the gas-phase reaction SiCl3(NEt2) → SiCl3(NHEt) + C2H4 by PBE0-D3(BJ) → modulus of the imaginary harmonic frequency of the transition structure 2086 cm-1, C-H distance of the breaking bond at the TS 1.401 angstrom, N-C distance of the breaking bond at the TS 2.004 angstrom, transition-state N-H bond length (bond being formed) 1.348 angstrom